First-principles data

Compound & Space group & System & Method & Result \\
\hline
tetragonal ordered Hf$_{0.2}$Zr$_{0.6}$Ti$_{0.2}$N & #107 & - & HSE06 & E$_{form}$ -1.79 eV atom⁻¹ \\
rhombohedral Sc$_{2}$Au$_{4}$ZnGa & #166 & - & BEEF-vdW & electronic DOS in a window of about ±0.2 eV centered on the Fermi energy 0.490 states/eV per atom \\
tetragonal YScN$_{2}$ & #141 & (110) face, film thickness 16.6 Å & r2SCAN+D3(BJ)-ATM & EA 2.38 eV \\
tetragonal ordered W$_{1.5}$Mo$_{0.5}$Cr & #123 & (101) face, film thickness 11.6 Å & r2SCAN+rVV10 & calculated band gap 0.00 eV \\